Calculated properties

B on Si's site with added H near the interface of pseudomorphic Si0.75Ge0.25 on Si(001), 3.4 Å into the Si0.75Ge0.25 from interface 1 / HSE06 (remark: one site in one model; one charge is only metastable; the passivant doesn't stay bonded at the defect; its rebonding leaves an atom further out short of a bond; this method missed its lab check) / transition level above valence band of Si0.75Ge0.25 (0/-1) 1.55 eV